ordered Cs$_{0.5}$Rb$_{0.25}$K$_{0.25}$CdSb (C2/m, no. 12), P = 6 GPa by DFT-PBEsol => calculated band gap 0.00 eV
LiAg$_{2}$TaSe$_{4}$ (I$\bar{4}$, no. 82), -4.5% [100] uniaxial strain, lateral dimensions fixed by GLLB-SC => calculated band gap 1.93 eV
B2 nickel monoaluminide (Pm$\bar{3}$m, no. 221) by HSE03 => calculated band gap 0.00 eV [observed: band gap = 0 eV (CsCl structure, metallic, no gap)]
SnGe2SiSe8 (P-4), +1% biaxial strain in the (100) plane by HSE12 => calculated band gap 3.02 eV
Sc$_{2}$Ni$_{9}$Ga (P4/mmm, no. 123), (001) plane strained biaxially by +1.2% by DFT-HSE06 (remark: doubtful: the cell isn't fully relaxed) => calculated band gap 0.00 eV
HfSn2TiS8 (C2/m) by HSE12s => calculated band gap 1.05 eV
Fe4GaAl5 (P4/mmm), no spin by DFT-r2SCAN => calculated band gap 0.00 eV
KHCl$_{2}$ (R$\bar{3}$m, no. 166) by DFT-HSE06 => calculated band gap 6.59 eV